Computed values

* monoclinic GaIn$_{2}$TeSe$_{2}$ (Cm), -1% [100] uniaxial strain: HSE06+D3 volume per atom 31 Å³ per atom
* trigonal Ca$_{2}$CN$_{2}$H$_{2}$ (P-3m1): rev-vdW-DF2 ΔH$_{f}$ -0.8 eV atom⁻¹
* orthorhombic Fe$_{5}$CoNi$_{6}$ intermetallic (Cmmm): EAM (force field) bulk modulus B$_{0}$ 146 GPa
* orthorhombic Ti$_{7}$W$_{5}$ intermetallic (Cmmm), +3% (001) biaxial strain: MGGAC calculated bandgap energy 0.0 eV
* Ta5Au (C2/m): HSE06 hybrid DFT volume per atom 18 Å³ per atom
* Rh8Au (I4/mmm), -2% biaxial strain in the (001) plane: DFT (PBEsol) volume per atom 14 Å³ per atom
* monoclinic Os$_{2}$Ir intermetallic (C2/m): v2-sregTM DOS near E$_{F}$ (about ±0.2 eV) 0.781 states/eV per atom
* B2Al5As4Bi3 (R3m): HSE06 hybrid DFT calculated bandgap energy 0.0 eV